* Ga₂AlSb₃ (space group Cm, #8), Cm ordering: HSE (remark: doubtful: it includes the strain energy of another functional's geometry) energy relative to the Cc order 0.194 meV/atom
* ordered Mg₀.₂₅Zn₀.₇₅O (space group Cm, #8): HSE (remark: doubtful: it includes the strain energy of another functional's geometry) energy relative to the Cc order -0.536 meV/atom
* AlGa₂N₃ (space group Cm, #8): GGA-PBEsol energy relative to the Cc order 1.663 meV/atom
* SnSi₂Ge₃ (space group Cm, #8), Imm2 ordering: r²SCAN energy relative to the Cc order 2.992 meV/atom
* dicopper tin trisulfide (space group Cm, #8), Imm2 ordering: SevenNet-l3i5 (machine-learned potential) energy relative to the Cc order 0.414 meV/atom
* CrMoN₂ (space group Pnnm, #58): SevenNet-l3i5 (machine-learned potential) (remark: doubtful: the cells may differ in a second way, such as a distortion that only some of them made, so their differences needn't come from the stated change) energy relative to the Cc order -9.074 meV/atom